{"compound": "ordered MnS₀.₅Te₀.₅", "space_group": "R3̄m", "system": "uniaxial strain ε = +2.4% along [0001]", "method": "DFT (PBEsol)", "magnetic moment [μ_B/atom]": 0.00}